Simulation summary

When tetragonal AlGa₂ScN₄ (I4̄, no. 82) is calculated with PET-MAD-S 1.6+D3(BJ) (machine-learned potential), the bulk modulus is 183 GPa.